At the HSE06 on r2SCAN geometries level, an O atom (bonded to 2 In, 1 Ga and 1 Zn at 1.93 to 2.25 Å) in a-InGaZnO (In:Ga:Zn = 2:1:2) (defect-free, quenched sample 1) (remark: such values missed their lab check; a learned potential made the glass) shows a quadrupole coupling C_Q of ¹⁷O of -1.33 MHz.
According to LAK on r2SCAN geometries, an O atom (bonded to 3 Ga at 1.83 to 2.01 Å) in Ga2O3 in the amorphous phase (defect-free, quenched sample 4) (remark: such values missed their lab check; a learned potential made the glass) has a quadrupole coupling C_Q of ¹⁷O of 5.83 MHz.
At the r²SCAN level, an O atom (bonded to 3 In and 1 Zn; 3.89 Å from the defect) at interstitial H (charge -1; as H on metal; nearest metals In at 1.7 Å, Ga at 3.1 Å, Ga at 3.5 Å, Zn at 3.7 Å and Ga at 3.7 Å) in amorphous InGaZnO4 of low density (5.24 g/cm³) (remark: such values missed their lab check; a learned potential made the glass; usually not the lowest form at this charge; the sign means little, as η is near 1) shows a quadrupole coupling C_Q of ¹⁷O of -0.91 MHz and a field-gradient asymmetry η of 0.90.
According to HSE06 on r2SCAN geometries, an O atom (bonded to 3 In at 2.05 to 2.18 Å) in a-InGaZnO (In:Ga:Zn = 10:1:1) (defect-free, quenched sample 2) (remark: such values missed their lab check; a learned potential made the glass) has a quadrupole coupling C_Q of ¹⁷O of 3.95 MHz.
At the r²SCAN level, an O atom (bonded to 1 In and 2 Ga; 3.56 Å from the defect) at interstitial H (charge -1; as H on metal; nearest metals Ga at 1.6 Å, Ga at 2.9 Å, Ga at 3.1 Å, In at 3.2 Å and In at 3.2 Å) in a-InGaZnO (In:Ga:Zn = 1:4:1) (remark: such values missed their lab check; a learned potential made the glass; usually not the lowest form at this charge; includes a lasting rearrangement of the glass) shows a quadrupole coupling C_Q of ¹⁷O of 4.42 MHz and a field-gradient asymmetry η of 0.56.
According to r²SCAN, an O atom (bonded to 2 Ga and 1 Zn; 3.50 Å from the defect) at an O vacancy holding one H (charge +1; as H on metal; the missing O was bonded to 2 Ga and 1 Zn; nearest metals Ga at 1.8 Å, Zn at 2.0 Å, Ga at 2.5 Å, Zn at 3.1 Å and Ga at 3.3 Å) in amorphous gallium zinc oxide with an atomic Ga:Zn ratio of 2:1 (remark: such values missed their lab check; a learned potential made the glass) has a quadrupole coupling C_Q of ¹⁷O of 4.60 MHz and a field-gradient asymmetry η of 0.74.
According to LAK on r2SCAN geometries, an O atom (bonded to 1 In and 3 Zn; 3.30 Å from the defect) at an O vacancy (charge 0; the missing O was bonded to 4 Zn; nearest metals Zn at 1.5 Å, Zn at 1.9 Å, Zn at 2.2 Å, Zn at 2.3 Å and Zn at 3.3 Å) in amorphous In-Zn oxide (In:Zn = 1:3) (remark: such values missed their lab check; a learned potential made the glass; includes a lasting rearrangement of the glass) has a quadrupole coupling C_Q of ¹⁷O of -2.18 MHz.
According to r²SCAN, an O atom (of a hydroxyl; neighbours In at 2.24 Å (which has 6 O), In at 2.28 Å (5 O), In at 2.29 Å (6 O); H at 0.976 Å; 0.98 Å from the defect) at interstitial H (charge -1; as a hydroxyl; nearest metals In at 2.6 Å, In at 2.7 Å, Ga at 2.8 Å, In at 2.8 Å and In at 3.0 Å) in amorphous indium gallium oxide with an atomic In:Ga ratio of 1:1 (remark: such values missed their lab check; a learned potential made the glass; the structure isn't a minimum in HSE06; metals trap two of the electrons, and in HSE06 such forms are almost never as stable as charge +1; includes a lasting rearrangement of the glass) has a quadrupole coupling C_Q of ¹⁷O of -5.70 MHz and a field-gradient asymmetry η of 0.19.